Simulation summary

At the r²SCAN level, the (101) face of tetragonal MgVRhIr (P4mm, No. 99) (outermost layer half a layer of Mg, subsurface Ir and, on the other side, outermost layer half a layer of Mg, subsurface Rh) shows a mean specific surface energy of 2.31 J m⁻² and an azimuthally averaged mean surface stress (tensile > 0) of 1.6 N/m.
According to r²SCAN, the (110) surface of MgAs2 (I4122) (ending in half a plane of Mg over 2 As) has a mean specific surface energy of 0.62 J m⁻² and an azimuthally averaged mean surface stress (tensile > 0) of -0.4 N/m.
According to r²SCAN, the (20-1) face of monoclinic Y$_4$Ni$_6$Al$_{23}$ (C2/m, No. 12) (outermost layer Al, subsurface Al and Al) has a mean specific surface energy of 1.57 J m⁻² and an azimuthally averaged mean surface stress (tensile > 0) of 1.6 N/m.
At the r²SCAN level, the (113) face of triclinic Ti$_{13}$S$_{24}$ (P-1, No. 2) (outermost layer TiS$_2$ (out of Ti$_7$S$_{12}$), subsurface Ti$_3$S$_5$ (out of Ti$_6$S$_{12}$), Ti$_6$S$_{10}$ (out of Ti$_7$S$_{12}$) and Ti$_6$S$_{12}$ and, on the other side, outermost layer TiS$_2$ (out of Ti$_7$S$_{12}$), subsurface Ti$_3$S$_7$ (out of Ti$_6$S$_{12}$), Ti$_6$S$_{10}$ (out of Ti$_7$S$_{12}$) and Ti$_6$S$_{12}$) shows a mean specific surface energy of 0.75 J m⁻² and an azimuthally averaged mean surface stress (tensile > 0) of 0.2 N/m.
At the r²SCAN level, the (100) face of tetragonal W$_2$MnB$_2$ (P4/mbm, No. 127) (outermost layer Mn, subsurface B and, on the other side, outermost layer B, subsurface W) shows a mean specific surface energy of 3.28 J m⁻² and an azimuthally averaged mean surface stress (tensile > 0) of 3.5 N/m.
At the r²SCAN level, the (100) surface of CuBSe2 (C2/m) (ending in Cu2Se2 over B and, on the other side, ending in B over 2 Se) shows a mean specific surface energy of 0.42 J m⁻² and an azimuthally averaged mean surface stress (tensile > 0) of 0.8 N/m.
At the r²SCAN level, the (10-10) face of hexagonal TaRu$_7$ (P-6m2, No. 187) (outermost layer 2 Ru, subsurface TaRu and, on the other side, outermost layer 2 Ru, subsurface 2 Ru and TaRu) shows a mean specific surface energy of 2.81 J m⁻² and an azimuthally averaged mean surface stress (tensile > 0) of 3.4 N/m.
According to r²SCAN+rVV10, the (001) face of tetragonal In$_4$As$_3$Te (I-42m, No. 121) (outermost layer 2 In, subsurface 2 As and, on the other side, outermost layer AsTe, subsurface 2 In) has a mean specific surface energy of 0.58 J m⁻² and an azimuthally averaged mean surface stress (tensile > 0) of 1.8 N/m.